Task: estimate the RPBE//PBE0-D3(BJ) result for the gas-phase reaction WOF2 → WF2 + O (remark: not checked against measurements; spin-orbit coupling is treated only roughly; a ground state's spin is unsure).
Answer: ΔH_r(T = 298 K) 758.7 kJ mol⁻¹

Q: What does PBE0-D3(BJ)//ωB97X-D3(BJ) give for the bimolecular gas-phase abstraction step CF3 + SiH2Cl2 → CHF3 + SiHCl2?
A: The ΔH_r(T = 298 K) is -61.6 kJ mol⁻¹.

Q: What does PW6B95-D3(BJ)//ωB97X-D3(BJ) give for the gas-phase oxidative addition Rh(acac)(CO) + SiH2Cl2 → RhH(SiHCl2)(acac)(CO) (acac: acetylacetonate) (remark: the same calculation in ωB97M-V missed its lab check on transition metals' reaction enthalpies)?
A: The ΔH_r(T = 298 K) is -172.0 kJ mol⁻¹.

Task: estimate the r2SCAN-D4//PBE0-D3(BJ) result for the gas-phase reaction Hf(iPr)(NMe2)3 → HfH(NMe2)3 + propene (remark: not checked against measurements).
Answer: 298 K reaction enthalpy 100.3 kJ mol⁻¹

Task: estimate the ωB97M(2)//PBE0-D3(BJ) result for the gas-phase reaction Ta(NEt)(OiPr)3 → Ta(NEt)(OH)(OiPr)2 + propene (remark: not checked against measurements).
Answer: 298 K reaction enthalpy 77.5 kJ mol⁻¹

Task: estimate the ωB97M(2)//PBE0-D3(BJ) result for the gas-phase reaction YI3 + NH3 → YI2(NH2) + HI (remark: not checked against measurements).
Answer: 298 K reaction enthalpy 101.5 kJ mol⁻¹

Task: estimate the r2SCAN-D4//PBE0-D3(BJ) result for the gas-phase reaction SnMe3(NEtMe) → SnHMe3 + MeN=CHMe (remark: not checked against measurements).
Answer: 298 K reaction enthalpy 70.2 kJ mol⁻¹

Task: estimate the PBE0-D3(BJ) result for the gas-phase reaction Zr(MeCp)2Me(OMe) → Zr(MeCp)2HMe + HCHO (remark: not checked against measurements).
Answer: 298 K reaction enthalpy 240.3 kJ mol⁻¹ and ΔS(298 K, 1 bar) for the reaction 158 J/(mol K)

Task: estimate the PW6B95-D3(BJ)//ωB97X-D3(BJ) result for the homogeneous gas-phase protolytic reaction between InF3 and N2H4 producing In(NH2NH)F2 and HF.
Answer: ΔH_r(T = 298 K) 30.5 kJ mol⁻¹

Q: What does PW6B95-D3(BJ)//ωB97X-D3(BJ) give for the gas-phase formation of AlH(SiCl3)(CH3) and CH4 from AlH(CH3)2 and SiHCl3 by silylation (remark: not checked against measurements)?
A: The ΔH_r(T = 298 K) is -17.3 kJ mol⁻¹.

Task: estimate the PW6B95-D3(BJ)//ωB97X-D3(BJ) result for the gas-phase ligand exchange Al(CH3CH(CH3)O)(CH3)2 + AlH3 → AlH(CH3)2 + AlH2(CH3CH(CH3)O) (remark: not checked against measurements).
Answer: ΔH_r(T = 298 K) 2.4 kJ mol⁻¹

Task: estimate the r2SCAN-D4//PBE0-D3(BJ) result for the gas-phase reaction Rh(C2H4)2(acac) → Rh(C2H4)2 + acac (acac: acetylacetonate) (remark: not checked against measurements).
Answer: ΔH_r(T = 298 K) 374.9 kJ mol⁻¹